First-principles data

DFT-r2SCAN gives HfZrSbAs (P-6m2) a lattice constant a of 3.921 Å and a lattice constant c of 13.24 Å.
DFT-r2SCAN gives NbTi5Si6 (Immm) a lattice constant a of 3.594 Å, a lattice constant b of 4.288 Å and a lattice constant c of 22.80 Å.
DFT-r2SCAN predicts that an indium-on-palladium substitution (In_Pd) in Pt2Pd4B (Fddd) (site fraction 1/16) has a lattice constant a of 5.822 Å, a lattice constant b of 7.957 Å, a lattice constant c of 17.30 Å, a mean distance from the doped site to its nearest neighbour of 2.578 Å and a change in volume per atom of 1.240 %.
DFT-r2SCAN gives Li substituting for Mg in Mg2Sc6O (Fm-3m) (1 in 8) a lattice constant a of 9.087 Å, a mean distance from the doped site to its 12 nearest neighbours of 3.206 Å and a change in volume per atom of -0.307 %.
DFT-r2SCAN gives Bi substituting for As (8-fold site) in WAs2 (C2/m) (1 in 24) a lattice constant a of 9.152 Å, a lattice constant b of 3.374 Å, a lattice constant c of 7.739 Å, a mean distance from the doped site to its 8 nearest neighbours of 2.915 Å and a change in volume per atom of 1.697 %.
DFT-HSE06 predicts that a copper-on-silicon substitution (Cu_Si) in Si2N2O (Cmc2_1) (site fraction 1/16) has a lattice constant a of 8.965 Å, a lattice constant b of 5.514 Å, a lattice constant c of 4.873 Å, a mean distance from the doped site to its 4 nearest neighbours of 1.859 Å and a change in volume per atom of 1.300 %.
DFT-r2SCAN predicts that TiAu2 (I4/mmm) has a lattice constant a of 3.434 Å and a lattice constant c of 8.583 Å. In the lab, it shows a = 3.419 Å.
DFT-HSE06 predicts that SrLaAsS (R3m) has a lattice constant a of 4.343 Å, a lattice constant c of 21.20 Å, a density of 4.798 g/cm³, a mean distance to the nearest neighbour of 3.032 Å and a shortest distance between two atoms of 2.986 Å.
DFT-r2SCAN gives a copper-on-silver substitution (Cu_Ag) in YPtAg2 (I4/mmm) (site fraction 1/18) a lattice constant a of 4.050 Å, a lattice constant c of 9.123 Å, a mean distance from the doped site to its 12 nearest neighbours of 2.946 Å and a change in volume per atom of -0.713 %.
DFT-r2SCAN gives a rhenium-on-calcium substitution (Re_Ca) in monoclinic CaGe2O5 (25% Re doping) a lattice constant a of 6.473 Å, a lattice constant b of 8.802 Å, a lattice constant c of 6.950 Å, a mean distance from the doped site to its 7 nearest neighbours of 2.410 Å and a change in volume per atom of -0.753 %.
DFT-r2SCAN predicts that an iron-on-vanadium substitution (Fe_V) in D022 VAl3 (site fraction 1/9) has a lattice constant a of 3.752 Å, a lattice constant c of 8.186 Å, a mean distance from the doped site to its 12 nearest neighbours of 2.732 Å and a change in volume per atom of -0.248 %.
DFT-r2SCAN gives a bismuth-on-tellurium substitution (Bi_Te) (site 1 of 3) in ordered PbSe0.375Te0.625 (P2/m) (site fraction 1/10) a lattice constant a of 9.037 Å, a lattice constant b of 6.403 Å, a lattice constant c of 10.13 Å, a mean distance from the doped site to its 6 nearest neighbours of 3.224 Å and a change in volume per atom of -0.073 %.
DFT-r2SCAN gives Ni5AuAgIn5 (Cm) a lattice constant a of 8.994 Å, a lattice constant b of 5.372 Å and a lattice constant c of 8.771 Å.
DFT-r2SCAN predicts that a nickel-on-silicon substitution (Ni_Si) (site 1 of 2) in 4H-SiC (25% Ni doping) has a lattice constant a of 3.068 Å, a lattice constant c of 10.15 Å, a mean distance from the doped site to its 4 nearest neighbours of 1.912 Å and a change in volume per atom of 0.220 %.
DFT-PBEsol predicts that a silver-on-gallium substitution (Ag_Ga) in D019 Fe3Ga (site fraction 1/6) has a lattice constant a of 5.126 Å, a lattice constant c of 4.130 Å, a mean distance from the doped site to its 12 nearest neighbours of 2.605 Å and a change in volume per atom of 1.799 %.
DFT-r2SCAN predicts that TiNbC (R3m) has a lattice constant a of 3.115 Å, a lattice constant c of 14.66 Å, a density of 6.180 g/cm³, a mean distance to the nearest neighbour of 2.135 Å and a shortest distance between two atoms of 2.111 Å.
DFT-r2SCAN predicts that a fluorine-on-nitrogen substitution (F_N) (site 2 of 2) in Nb6CN2 (P312) (site fraction 1/6) has a lattice constant a of 5.355 Å, a lattice constant c of 4.994 Å, a mean distance from the doped site to its 6 nearest neighbours of 2.279 Å and a change in volume per atom of 1.211 %.
DFT-r2SCAN predicts that HfSi2 (C2/c) has a lattice constant a of 3.656 Å, a lattice constant b of 14.60 Å and a lattice constant c of 3.637 Å.
DFT-r2SCAN predicts that a cadmium-on-aluminum substitution (Cd_Al) (5-fold site) in Ba2MgAl3Ge4 (C222) (site fraction 1/9) has a lattice constant a of 6.745 Å, a lattice constant b of 6.730 Å, a lattice constant c of 10.39 Å, a mean distance from the doped site to its 5 nearest neighbours of 2.775 Å and a change in volume per atom of 0.971 %.
DFT-PBEsol gives a manganese-on-iron substitution (Mn_Fe) (next to 8 Co and 4 Ni) in Fe2Co3Ni3 (P-4m2) (site fraction 1/8) a lattice constant a of 3.507 Å, a lattice constant c of 6.896 Å, a mean distance from the doped site to its 12 nearest neighbours of 2.476 Å and a change in volume per atom of 0.182 %.
DFT-r2SCAN predicts that YCu3Ga2 (Cmmm) has a lattice constant a of 5.193 Å, a lattice constant b of 8.726 Å and a lattice constant c of 4.092 Å.
DFT-r2SCAN gives CaRu2GeAs (I4mm) a lattice constant a of 4.222 Å, a lattice constant c of 10.11 Å, a density of 7.185 g/cm³, a mean distance to the nearest neighbour of 2.586 Å and a shortest distance between two atoms of 2.411 Å.
DFT-r2SCAN predicts that Y2Cu3GaGe4 (P-4m2) has a lattice constant a of 4.098 Å and a lattice constant c of 10.31 Å.
DFT-r2SCAN predicts that As substituting for S (site 1 of 3) in In2S3 (I41/amd) (1 in 24) has a lattice constant a of 7.682 Å, a lattice constant c of 32.87 Å, a mean distance from the doped site to its 4 nearest neighbours of 2.683 Å and a change in volume per atom of 0.809 %.